Calculated properties

1. W5Si2 (I4/mmm): DFT-r2SCAN density 15.61 g/cm³, energy above competing phases 2 meV/atom, cohesive energy 7.16 eV/atom, states at Fermi level 0.31 per eV per atom
2. Co3NiPt5 (I4mm), (001) surface: DFT-r2SCAN surface energy 1.6 J/m²
3. CuIn3Si2 (Pmc21), no spin: DFT-r2SCAN energy of formation 0.0 eV per atom
4. Nb4RuBa3LiO15 (Pmc21), u: 2.8, bands: r2scan, kelvin: 600: r2SCAN+DMFT on the frontier bands at 600 K with U = 2.8 eV instantaneous local moment along one axis by DMFT on the frontier bands 1 μB